First-principles data

At the r2SCAN+rVV10 level, Cu₄CsSe₃ (P4/mmm) shows a theoretical band gap of 0.00 eV.